{"formula": "H-covered Ru(0001) (θ = 1 ML, fcc sites)", "case": "C atom (in C16H41HfN4, which has no bond to the surface; bonded to 2 H, N and C; C-N 1.50 Å, C-C 1.52 Å; one of 3 alike) of reacted Hf(NEt2)4 (turned into C16H41HfN4 (with H from the slab, with no bond to the surface)), adsorbate coverage of 0.63 per nm²", "xc": "r²SCAN on r²SCAN+rVV10 geometries", "remark": "other products may be lower", "ground-state Bader charge of C [e]": 0.27}
{"formula": "Si(100)-(2×1) slab with one OH at the same end of every dimer in a row and one H at the opposite end", "case": "C atom (in a molecule with no bond to the surface; bonded to H, C and N; one of 2 alike) of intact adsorbed 1,3-dimethylimidazol-2-ylidene, adsorbate coverage of 0.85 per nm²", "xc": "r²SCAN on r²SCAN+rVV10 geometries", "remark": "the surface is metastable, as it has a lower form; at best metastable, as a reacted form is lower", "ground-state Bader charge of C [e]": 0.52, "Q_Bader of C (final state, incl. core-hole charge) [e]": -0.79, "Bader electron gain ΔN of the adsorbate in response to core ionization (overestimates the transferred charge)": 0.11}
{"formula": "bare Mo(110) surface", "case": "C atom (bonded to H and 2 C, and to 2 Mo of the surface) of intact adsorbed NiCp2, adsorbate coverage of 0.89 per nm²", "xc": "r²SCAN on r²SCAN+rVV10 geometries", "remark": "partly dissociated, with a bond stretched by over 18%; at best metastable, as a reacted form is lower", "ground-state Bader charge of C [e]": -0.30, "Q_Bader of C (final state, incl. core-hole charge) [e]": -1.17, "Bader electron gain ΔN of the adsorbate in response to core ionization (overestimates the transferred charge)": 0.84}
{"formula": "hydroxylated monoclinic HfO2(-111) surface (2.3 terminal OH/nm², 2.3 bridging OH/nm²)", "case": "C atom (in C5H12CuSi; bonded to 3 H and Si; one of 3 alike) of the adsorbed product of the step O-H* + Cu(hfac)(vtms) → O-Cu(vtms)* + Hhfac (vtms = vinyltrimethylsilane), adsorbate coverage of 0.76 per nm²", "xc": "r²SCAN on r²SCAN+rVV10 geometries", "remark": "the product may have lower forms", "ground-state Bader charge of C [e]": -0.73, "Q_Bader of C (final state, incl. core-hole charge) [e]": -1.38, "Bader electron gain ΔN of the adsorbate in response to core ionization (overestimates the transferred charge)": 0.11, "range (max − min) of C 1s shifts over like atoms in the initial-state approximation [eV]": 0.31}